First-principles data

Ba6SiGeO2 [I-42m] (+3% uniaxial strain along [110]) was studied in mBEEF, where its volume equals 32 Å³ per atom.
GeTiO3 [P4mm] (at 8 GPa) was studied in OFR2, where its volume equals 11 Å³ per atom.